First-principles data

Fe4C [Pm-3m], spins alternating (111) planes / DFT (LDA) (remark: doubtful) / electronic density of states near the Fermi level (within about 0.4 eV) 1.380 states/eV per atom
PtVGeSi [Pm], +3% biaxial strain in the (001) plane / rev-vdW-DF2 / atomic volume 16 A^3/atom